Calculated properties

The neutral v_Zn defect (site 2 of 3) in CdO6Zn5 (C222, No. 21) (24-site supercell) was studied in DFT (r2SCAN), where its total spin magnetic moment of the cell equals 1.999 Bohr magnetons and its largest single-site spin moment (m_max) equals 0.402 Bohr magnetons.

The Si_As defect (next to 4 Al) in Al2AsBP2 (P3m1, No. 156) (substitution level 1/8) was studied in SCAN+rVV10 (remark: doubtful: the moment doesn't fit the electron count, so bands are partly filled on this k-mesh), where its total spin magnetic moment of the cell equals 0.556 Bohr magnetons and its largest single-site spin moment (m_max) equals 0.101 Bohr magnetons.

The C_N defect (site 2 of 3) in In4N3P (Pm, No. 6) (substitution level 1/12) was studied in DFT (r2SCAN) (remark: doubtful), where its total spin magnetic moment of the cell equals 0.185 Bohr magnetons and its largest single-site spin moment (m_max) equals 0.030 Bohr magnetons.

Within DFT (LDA), the neutral v_Sb defect in Mg2O6SbSc (R3, No. 146) (40-site supercell) is found to have a total spin magnetic moment of the cell of 5 Bohr magnetons and a largest single-site spin moment (m_max) of 0.719 Bohr magnetons.

O substituting for N (site 3 of 6) in ScAl2B3N6 (Cm) (5.56% O) was studied in rev-vdW-DF2, where its total spin magnetic moment of the cell equals 0.998 Bohr magnetons and its largest single-site spin moment (m_max) equals 0.209 Bohr magnetons.

Within LAK, the Mo_P defect in Ag3PSe4 (P-43n, No. 218) (substitution level 1/4) is found to have a total spin magnetic moment of the cell of 1 Bohr magnetons and a largest single-site spin moment (m_max) of 1.086 Bohr magnetons.

The Ag_Mg defect in rock-salt MgO (substitution level 1/16) was studied in DFT (PBEsol), where its total spin magnetic moment of the cell equals 1 Bohr magnetons and its largest single-site spin moment (m_max) equals 0.415 Bohr magnetons.

Within BEEF-vdW, a neutral Ge vacancy (site 9 of 10) in SnGe10Si (P3m1) (48-atom cell) (remark: doubtful) is found to have a total spin magnetic moment of the cell of 0.222 Bohr magnetons and a largest single-site spin moment (m_max) of 0.037 Bohr magnetons.